* aluminum nitride, complex formed by Zn substituting for Al and a missing N atom, charge +1, spin 1/2, about Cs symmetry, nucleus: Al with 3 N at 1.84 to 1.85 Å, with the most spin, mean of 2 alike: HSE06 (remark: the isotropic part lacks core polarization) ²⁷Al isotropic hyperfine coupling constant 71.3 MHz, ²⁷Al anisotropic hyperfine constant b (A∥ = a + 2b) 13.9 MHz
* sapphire (aluminum oxide), Rh substituting for Al, charge +2, spin 1, about C1 symmetry, nucleus: Al with 6 O at 1.81 to 2.03 Å, 2.88 Å from the atom with the most spin: HSE06 (remark: the isotropic part lacks core polarization) ²⁷Al isotropic hyperfine coupling constant 4.47 MHz, ²⁷Al anisotropic hyperfine constant b (A∥ = a + 2b) 1.11 MHz